Computed values

## Si dangling bond (backed by two Si and one O) with added H near the interface of Al-doped HfO2/SiO2 on Si(001), d = 0.6 Å into Si, interface 1: upper Si(001)/SiO2
HSE06 hybrid DFT results
remark: one site in one model; shallow levels aren't counted; a lower structure may be missing
stable charge across the gap of Si: 0.00 e